DFT-PBEsol gives PtCu3 (space group Pm-3m) a N(E) within ~0.2 eV of EF of 0.478 states/eV per atom.

DFT-PBEsol gives Pd2PtNiGe2 (space group P-6m2) an a of 4.162 Å, a length of lattice vector c of 5.654 Å, a density of 11.98 g/cc and an average nearest-neighbour interatomic distance of 2.505 Å.

DFT (LDA) predicts that O6 Te1 W1 (space group P4/mmm, #123) has a N(E) within ~0.2 eV of EF of 0.060 states/eV per atom.

DFT-PBE predicts that Hf1 O4 Sn1 (space group R3̄m, #166) has a calculated band gap of 1.2 eV.

PBE0@PBE gives Ga1 In1 O6 Y2 (space group P6̄m2, #187) (+1% (0001) biaxial strain) a calculated lowest direct band-gap energy E_dir of 4.965 eV.

DFT-PBE gives AuAg3 (space group Cmmm) an enthalpy of formation of 0.0 eV/atom.

MS2 gives Ag2 Al1 Ga1 Se4 (space group I4̄, #82) a calculated lowest direct band-gap energy E_dir of 1.122 eV.

PET-OMat-S (machine-learned potential) predicts that Al1 O4 Sb1 (space group I4̄, #82) (at 1.5 GPa) has a volume per atom of 18 Å³ per atom.

DFT-PBE gives Mg2Cu5 (space group I4/mmm) (+3% biaxial strain in the (001) plane, other dimensions held) a N(E) within ~0.2 eV of EF of 0.342 states/eV per atom and an average of the two in-plane principal stresses (tension taken as positive) of 4.804 GPa.

DFT-PBE gives Na1 Nb1 S2 (space group P6₃/mmc, #194) a me* of 0.59 m₀.

rev-vdW-DF2 gives Al1 B1 N2 (space group P3̄m1, #164) a volume per atom of 12 Å³ per atom.

GW (G₀W₀@PBE) predicts that Br1 Cu1 Lu1 N1 (space group P3m1, #156) (remark: doubtful) has a calculated band gap of 2.4 eV.

HSE06@PBE gives Ge1 N8 Si2 Sn3 (space group Pm, #6) a calculated lowest direct band-gap energy E_dir of 2.296 eV.

DFT-PBEsol gives La3 Sc1 (space group Imm2, #44) a volume per atom of 32 Å³ per atom.

SevenNet-0 (machine-learned potential) gives ScGaAl2O6 (space group R3) a Hill shear modulus of 91.54 GPa, a polycrystalline Young's modulus (Hill) of 237.9 GPa, a C11 of 351.0 GPa, a C12 of 156.4 GPa, a C13 of 113.9 GPa and a C33 of 316.2 GPa.

DFT-PBE gives 19H-SiC (space group P3m1) (-0.5% biaxial strain in the (10-10) plane) a me* of 0.40 m₀. As measured, unstrained SiC (α, P63mc) has an electron mass of 0.6 m_e (averaged effective mass).

DFT-PBE predicts that Al1 Cu1 Mn1 Sn1 (space group P4mm, #99) has a net spin moment of 0.0 μB per atom.

DFT-PBEsol gives Li3 Ni3 O8 Te1 (space group R3̄m, #166) (-0.8% (0001) biaxial strain) a calculated band gap of 0.0 eV.

vdW-DF predicts that a 2D sheet of Au1 Bi1 Sn1 Te4 (remark: doubtful) has a workfunction of 4.7 eV.

DFT-r2SCAN predicts that HfTiO4 (space group P4/mmm) has a lowest zone-center optical phonon frequency (negative if imaginary) of -318.3 cm-1, a mean high-frequency relative permittivity of 6.886 and a directionally averaged long-wavelength refractive index of 2.624. Measurements on HfTiO4 (orthorhombic, Pbcn) find a refractive index of 2.2 (film, at 550 nm, annealed, XPS Hf:Ti 0.38:0.62).

revPBE+D3(BJ) predicts that F5 Li2 Na3 (space group R3̄m, #166) has a calculated band gap of 7.1 eV.

PET-OMat-S+D3(BJ) (machine-learned potential) predicts that K1 La2 Rb1 Se4 (space group C2/m, #12) has a volume per atom of 32 Å³ per atom.

DFT (LDA) gives α-quartz SiO₂ (+1% (0001) biaxial strain) (remark: doubtful) a mh* (harmonic average over directions) of 3.088 m₀.

DFT-r2SCAN predicts that HfSi3C2Ge2 (space group P3m1) (remark: doubtful: it includes the strain energy of another functional's geometry) has an enthalpy of formation of 0.1 eV/atom.